Calculated properties

## ScO in P63/mmc, Cl substituting for O, 1 in 18
DFT-r2SCAN results
density of states within about 0.4 eV of the Fermi level: 0.338 states/eV per atom

## Sc2CoSi2 in P4/mbm, neutral Si vacancy, 30-atom cell
DFT-HSE06 results
density of states within about 0.4 eV of the Fermi level: 0.500 states/eV per atom

## Ca1 Ir2 Si2 Sr1 in P4mm, #99, neutral silicon vacancy defect (site 1 of 2), calculated in a cell of 24 atoms
DFT-PBEsol results
density of states within about 0.4 eV of the Fermi level: 0.519 states/eV per atom

## Fe7 Hf2 in C2/m, #12, neutral iron vacancy defect (site 3 of 3), calculated in a cell of 36 atoms
DFT-r2SCAN results
density of states within about 0.4 eV of the Fermi level: 0.632 states/eV per atom
spin polarisation near the Fermi level: -26.93 %
net spin moment of the cell: 60.42 μB
largest spin moment on one atom: 2.835 μB

## Ag1 Pt6 Sn1 in P4/mmm, #123, neutral platinum vacancy defect (next to 4 Ag and 8 Pt), calculated in a cell of 32 atoms
DFT-r2SCAN results
density of states within about 0.4 eV of the Fermi level: 0.784 states/eV per atom

## As1 Sb3 Te3 in C2/m, #12, neutral antimony vacancy defect (site 1 of 3), calculated in a cell of 42 atoms
DFT-r2SCAN results
density of states within about 0.4 eV of the Fermi level: 0.217 states/eV per atom

## D019 WIr3 in P6_3/mmc, #194
rev-vdW-DF2 results
density of states within about 0.4 eV of the Fermi level: 0.560 states/eV per atom

## L12 TaCo3 in Pm-3m, W substituting for Ta, 1 in 8
DFT (LDA) results
density of states within about 0.4 eV of the Fermi level: 1.068 states/eV per atom

## Pd6Ge2Sb in P31m, Ga substituting for Sb, 1 in 6
BEEF-vdW results
density of states within about 0.4 eV of the Fermi level: 0.209 states/eV per atom

## As1 Co2 Sc5 in Fmmm, #69, phosphorus on the arsenic site, 1/4 substitution
DFT-r2SCAN results
density of states within about 0.4 eV of the Fermi level: 0.950 states/eV per atom

## As3 Ga2 In4 Sb3 in Pm, #6, neutral arsenic vacancy defect (site 3 of 3), calculated in a cell of 24 atoms
DFT-r2SCAN results
density of states within about 0.4 eV of the Fermi level: 0.151 states/eV per atom

## trinickel aluminide in P6_3/mmc, #194, neutral nickel vacancy defect, calculated in a cell of 24 atoms
DFT-HSE06 results
density of states within about 0.4 eV of the Fermi level: 0.303 states/eV per atom
spin polarisation near the Fermi level: -6.46 %
largest spin moment on one atom: 0.682 μB

## Fe2 Hf3 In3 in P31m, #157, tin on the indium site, 1/9 substitution
DFT-HSE06 results
density of states within about 0.4 eV of the Fermi level: 0.528 states/eV per atom

## Mo1 N8 Ta2 W5 in P1, #1, neutral nitrogen vacancy defect (site 3 of 8), calculated in a cell of 32 atoms
r²SCAN+SOC results
density of states within about 0.4 eV of the Fermi level: 0.368 states/eV per atom

## Y4FeZn3 in P4/mmm
DFT-r2SCAN results
density of states within about 0.4 eV of the Fermi level: 0.929 states/eV per atom
spin polarisation near the Fermi level: -26.21 %
largest spin moment on one atom: 2.824 μB

## 4Hb-TaSe2 in P63/mmc, La substituting for Ta (site 2 of 2), 1 in 12
r²SCAN+D3(BJ) results
density of states within about 0.4 eV of the Fermi level: 0.539 states/eV per atom

## Ca5Sn2Sb in Fmmm, Zn substituting for Sn, 1 in 8
DFT-HSE06 results
density of states within about 0.4 eV of the Fermi level: 0.338 states/eV per atom

## Ag3 Ga2 Sr1 in P6/mmm, #191, neutral strontium self-interstitial, calculated in a cell of 36 atoms
DFT-r2SCAN results
density of states within about 0.4 eV of the Fermi level: 0.414 states/eV per atom

## Ca1 Sb3 in C2/m, #12, neutral antimony vacancy defect (5-fold site), calculated in a cell of 32 atoms
r²SCAN+rVV10+SOC results
density of states within about 0.4 eV of the Fermi level: 0.225 states/eV per atom

## Ir1 Mo1 O5 in Amm2, #38, aluminum on the iridium site, 1/4 substitution
DFT (LDA) results
remark: doubtful
density of states within about 0.4 eV of the Fermi level: 0.323 states/eV per atom

## SrYPb6 in Fm-3m, neutral Sr vacancy, 32-atom cell
HLE17 results
density of states within about 0.4 eV of the Fermi level: 0.517 states/eV per atom

## RuPd7 in Fm-3m, Mo substituting for Ru, 1 in 4
HISS results
remark: doubtful: the cells may be in different spin or electronic states, so their differences needn't come from the stated change
density of states within about 0.4 eV of the Fermi level: 0.425 states/eV per atom

## Y2Ni4CuAs3 in P-4m2, neutral As vacancy (4-fold site), 30-atom cell
r²SCAN+rVV10 results
remark: doubtful: the average over energy may be far from the value at the Fermi level itself, and can even change the other way
density of states within about 0.4 eV of the Fermi level: 0.631 states/eV per atom

## Ni1 Si1 Ta1 in P-62m, #189, neutral nickel vacancy defect, calculated in a cell of 27 atoms
DFT-HSE06 results
density of states within about 0.4 eV of the Fermi level: 0.383 states/eV per atom

## NbWAlC in P-3m1
HSE12s results
density of states within about 0.4 eV of the Fermi level: 0.340 states/eV per atom

## Ag3 Cu5 Ti1 in Imm2, #44
HSEsol results
density of states within about 0.4 eV of the Fermi level: 0.505 states/eV per atom

## Ir2 Pd1 Si2 in P4/mbm, #127, neutral silicon vacancy defect, calculated in a cell of 40 atoms
DFT-HSE06 results
density of states within about 0.4 eV of the Fermi level: 0.286 states/eV per atom

## Pb1 Rh1 Sc3 Si1 Y3 in P-6, #174
r²SCAN+rVV10 results
remark: doubtful: the average over energy may be far from the value at the Fermi level itself, and can even change the other way
density of states within about 0.4 eV of the Fermi level: 1.002 states/eV per atom

## As1 Sc1 Se1 Y1 in R3m, #160
DFT-HSE06 results
density of states within about 0.4 eV of the Fermi level: 0.411 states/eV per atom

## Nb1 Sn5 in Pmma, #51, neutral oxygen interstitial defect, calculated in a cell of 24 atoms
SCAN results
density of states within about 0.4 eV of the Fermi level: 0.429 states/eV per atom

## Al1 Pt1 Rh2 in I-4m2, #119, germanium on the aluminum site, 1/8 substitution
DFT-PBEsol results
density of states within about 0.4 eV of the Fermi level: 1.002 states/eV per atom

## Hf3 Ni2 Si4 in C2/m, #12, arsenic on the silicon site (3-fold site), 1/12 substitution
DFT-HSE06 results
density of states within about 0.4 eV of the Fermi level: 0.292 states/eV per atom